DFT results

r2SCAN run on MnCo4Ni3 [P-4m2], neutral Ni vacancy (next to 8 Co, 2 Mn and 2 Ni), 32-atom cell, from the pure elements (remark: doubtful: it includes the strain energy of another functional's geometry) finished: energy of formation = 1.59 eV
PET-OMat-S (machine-learned potential) run on KLi₂PS₄ [#121], neutral sulfur-on-phosphorus antisite defect (S(P)), 32-atom simulation cell, with respect to the elemental phases finished: energy of formation = 3.53 eV
MACE-MPA-0 (machine-learned potential) run on AuAg2 [Cm], neutral Au vacancy (site 2 of 4), 36-atom cell, Au-rich finished: energy of formation = 0.70 eV
PBEsol run on ZrTiN₂ [#166], neutral interstitial oxygen (Oᵢ), 28-atom simulation cell, with respect to the elemental phases finished: energy of formation = 0.63 eV
PBE+D4 run on Ca3BN3 [P4/mmm], neutral Ca vacancy (6-fold site), 28-atom cell, from the pure elements (remark: doubtful: it includes the strain energy of another functional's geometry) finished: energy of formation = 5.01 eV
LDA run on SiGe [P1], neutral Ge vacancy (next to 1 Ge and 3 Si), 36-atom cell, Ge-rich (remark: doubtful: it includes the strain energy of another functional's geometry) finished: energy of formation = 3.02 eV
r2SCAN run on CuPt-ordered InGaAs₂ [#160], neutral indium vacancy defect (v(In)), 28-atom simulation cell, with respect to the elemental phases (remark: doubtful: it includes the strain energy of another functional's geometry) finished: energy of formation = 3.46 eV
PBEsol run on MnPtSb [#216], neutral manganese vacancy defect (v(Mn)), 24-atom simulation cell, with respect to the elemental phases finished: energy of formation = 0.75 eV
BLYP run on SrCaTi2O6 [I-42m], neutral Sr-on-Ca antisite, 40-atom cell, from the pure elements (remark: doubtful: it includes the strain energy of another functional's geometry) finished: energy of formation = 0.36 eV
PET-OMat-S (machine-learned potential) run on NbS₂ (niobium disulphide), neutral niobium vacancy defect (v(Nb)) in a sheet, 36-atom simulation cell, S-rich chemical potentials finished: energy of formation = 2.44 eV
MACE-MPA-0 (machine-learned potential) run on NbMoSe₃Te [#156], neutral selenium vacancy defect (v(Se)) (site 2 of 3), 24-atom simulation cell, with respect to the elemental phases (remark: doubtful: it includes the strain energy of another functional's geometry) finished: energy of formation = 2.52 eV
PET-OMat-S (machine-learned potential) run on LaZn₃Si₂ [#191], neutral lanthanum vacancy defect (v(La)), 36-atom simulation cell, with respect to the elemental phases finished: energy of formation = 3.24 eV
PBEsol run on MgZnO₂ [#166], neutral oxygen vacancy defect (v(O)), 52-atom simulation cell, with respect to the elemental phases finished: energy of formation = 5.15 eV
SevenNet-l3i5 (machine-learned potential) run on HfTiO₄ (hafnium titanate) [#11], neutral interstitial hydrogen (Hᵢ), 24-atom simulation cell, with respect to the elemental phases (remark: doubtful: it relaxed to a cell whose proportions differ from the given one's by over 8%) finished: energy of formation = 0.81 eV
MACE-MPA-0+D3(BJ) (machine-learned potential) run on WSe2 [P63/mmc], neutral Se interstitial, under -1.2% of biaxial strain in the (0001) plane, 24-atom cell, W-rich finished: energy of formation = 3.31 eV
PBEsol run on Th2Ga [I4/mcm], neutral Th vacancy, 24-atom cell, Th-rich finished: energy of formation = 2.98 eV